PBEsol gives the (11-1) surface of Ti5N2 (space group C2/c) a surface formation energy of 2.46 J/m2.

r2SCAN predicts that a Cd31MnSe32(001) slab (space group P-1, no. 2) has a surface formation energy of 0.30 J/m2.

r2SCAN gives a Sr3Sc4O9(01-12) slab (space group R3, no. 146) a surface formation energy of 1.04 J/m2.

r²SCAN+rVV10 predicts that a CuPdTe4(10-2) slab (space group P2/m, no. 10) (remark: perhaps lowered by a distortion) has a surface formation energy of 0.46 J/m2.

r²SCAN+rVV10 predicts that a Zr3Ni3Sb4(111) slab (space group I-43d, no. 220) (no spin) (remark: may be polar) has a surface formation energy of 1.71 J/m2.

r2SCAN gives a Pr5Si4(111) slab (space group P41212, no. 92) a surface formation energy of 1.07 J/m2.

r2SCAN gives a Lu4Zr3O12(111) slab (space group P-1, no. 2) a surface formation energy of 1.01 J/m2.

r2SCAN predicts that a MnMoN2(021) slab (space group Pbcm, no. 57) (remark: perhaps lowered by a distortion) has a surface formation energy of 2.21 J/m2.

r2SCAN gives the (130) surface of ScNbB3 (space group Cmcm) a surface formation energy of 3.24 J/m2.

r2SCAN predicts that a Pr2ErSi2(001) slab (space group P4/mbm, no. 127) has a surface formation energy of 1.30 J/m2.

r2SCAN gives a GaAlTe3(021) slab (space group Cc, no. 9) a surface formation energy of 0.37 J/m2.

r²SCAN+rVV10 gives a P4O9(0001) slab (space group R-3c, no. 167) a surface formation energy of 0.28 J/m2.

r²SCAN+rVV10 gives the (11-20) surface of Cd5TeS4 (space group R3m) a surface formation energy of 0.46 J/m2.

r2SCAN gives the (11-20) surface of BaSnSi3O9 (space group P-6c2) a surface formation energy of 1.58 J/m2.

r2SCAN predicts that a C36 MgNi2(10-12) slab (space group P63/mmc, no. 194) has a surface formation energy of 1.89 J/m2.

r²SCAN+rVV10 predicts that a KInTe2(110) slab (space group I4/mcm, no. 140) (remark: may be polar) has a surface formation energy of 0.76 J/m2.